r2SCAN run on half-Heusler LiBeN finished: calculated Eg = 3.41 eV
HSE06 run on praseodymium sesquioxide (Pr2O3) in R-3c, #167 (remark: 4f levels left out) finished: calculated Eg = 5.16 eV; vs experiment: Pr2O3 (hexagonal, P-3m1): band gap 3.8 eV
HSE06 run on Li7Si2O6(AsO4) in Pmn21, #31 finished: calculated Eg = 6.67 eV
DD-r²SCANH with spin-orbit coupling run on ZnZrTa2O8 in P2, #3 finished: calculated Eg = 6.02 eV
r²SCAN+rVV10 run on TiCrGe in P-62m, #189 finished: calculated Eg = 0.00 eV
DD-r²SCANH run on aluminium metaphosphate (AlP3O9) in P-6c2, #188 finished: calculated Eg = 10.37 eV
HSE06 run on Cs2NaWBr6 in Fm-3m finished: calculated Eg = 2.94 eV
r2SCAN run on Eu3Ga8 in Immm, #71 finished: calculated Eg = 0.00 eV
HSE06+D3 run on C4N4S4 in C2/m, #12 finished: calculated Eg = 2.78 eV
HSE06 run on NBrCl4 in R3m, #160 finished: calculated Eg = 2.97 eV
r²SCAN+rVV10 run on beta-zirconium nitride iodide finished: calculated Eg = 0.97 eV
HSE06 run on Na5LiSi2O7 in P-1, #2 finished: calculated Eg = 5.50 eV